compound	symmetry	system	method	remark	energy of formation [eV]
HfNi6Si4	P-6m2, #187	neutral point defect Va_Si (9-fold site), 33-atom simulation cell, with respect to the elemental phases	DFT (PBEsol)	-	3.05
MgH6Cu3O6Cl2	P-3m1, #164	neutral point defect Mg_Cu, 36-atom simulation cell, with respect to the elemental phases	hybrid DFT (HSE06)	doubtful: it includes the strain energy of another functional's geometry	-4.08
Ta3Cu2	I4/mmm, #139	neutral point defect Va_Ta (9-fold site), 25-atom simulation cell, Cu-rich chemical potentials	SG4	doubtful: it includes the strain energy of another functional's geometry	3.04
La3SnO2	I4/mmm, #139	neutral point defect Va_La (4-fold site), 30-atom simulation cell, with respect to the elemental phases	optPBE-vdW	doubtful: it includes the strain energy of another functional's geometry	0.00